{"formula": "tetragonal Re3Si4", "sg": "I4/mmm, No. 139", "case": "pressurized to 8 GPa", "xc": "r²SCAN", "volume change [%]": -2.713}
{"formula": "tetragonal AlN", "sg": "P42/mnm, No. 136", "case": "pressurized to 3 GPa", "xc": "r²SCAN", "volume change [%]": -1.461}
{"formula": "Li7O2Cl3", "sg": "I4/mmm", "case": "at 1.5 GPa", "xc": "r²SCAN", "volume change [%]": -2.848}
{"formula": "TiSi3C4", "sg": "P-4m2", "case": "at 4 GPa", "xc": "r²SCAN", "volume change [%]": -1.835}